Formula, Space group, System, Method, Isotropic ¹⁷O hyperfine coupling a [MHz], Axial ¹⁷O hyperfine coupling b (A∥ = a + 2b) [MHz], Quadrupole coupling eQVzz/h of ¹⁷O [MHz], Net spin on the atom (in its Voronoi cell) [electrons]
monoclinic HfO2, P21/c, "La on Hf's site next to interstitial Li, charge +2, spin 1, about C1 symmetry, nucleus: O with 1 Li at 2.03 Å, 2 Hf at 2.08 to 2.30 Å, 1 O at 2.22 Å and 1 La at 2.38 Å, with the most spin", PBEsol on HSE06 geometries, -21.2, -33.5, -6.54, 0.435